At the DFT (PBEsol) level, MgTiGeO5 in Amm2, orthorhombic ((100) in-plane biaxial strain of +1.5%) shows a maximum distance from Mg to its first-shell neighbors of 2.250 angstrom and an ε⊥ (normal to the (100) plane) of -1.042 %. At the DFT (PBEsol) level, MgAg2 in Cmcm, orthorhombic (pressure: 12 GPa) shows a maximum distance from Mg to its first-shell neighbors of 2.952 angstrom and a dilatation ΔV/V of -10.04 %. At the DFT (PBEsol) level, Mg3SeTe2 in Imm2, orthorhombic (+3% [100] uniaxial strain) shows a maximum distance from Mg to its first-shell neighbors of 2.793 angstrom and an average transverse strain of -1.119 %. At the DFT (r2SCAN) level, MgSnZn2O4 in C2/m (at 4 GPa) shows a maximum distance from Mg to its first-shell neighbors of 2.129 angstrom and a dilatation ΔV/V of -3.558 %. According to DFT (PBE), MgCdZn4O6 in Cm, monoclinic (-1.6% [010] uniaxial strain) has a maximum distance from Mg to its first-shell neighbors of 2.009 angstrom and an average transverse strain of 0.544 %. According to DFT (PBE), MgCdSn2Se4 in Cmmm, orthorhombic (+1.6% [001] uniaxial strain) has a maximum distance from Mg to its first-shell neighbors of 2.904 angstrom and an average transverse strain of -0.503 %. According to DFT (PBE), Mg3ZnO4 in C2/m, monoclinic ((001) in-plane biaxial strain of +1%) has a maximum distance from Mg to its first-shell neighbors of 2.153 angstrom and an ε⊥ (normal to the (001) plane) of -0.661 %. According to DFT (PBE), MgZn2HgSe4 in Pmm2, orthorhombic has a maximum distance from Mg to its first-shell neighbors of 2.587 angstrom. According to DFT (PBEsol), MgCrO4 in Cmcm (+1% uniaxial strain along [001]) has a maximum distance from Mg to its first-shell neighbors of 2.107 angstrom and an average transverse strain of -0.172 %. At the DFT (PBE) level, MgPbZnS3 in Imm2, orthorhombic (pressure: 6 GPa) shows a maximum distance from Mg to its first-shell neighbors of 2.780 angstrom and a dilatation ΔV/V of -7.850 %.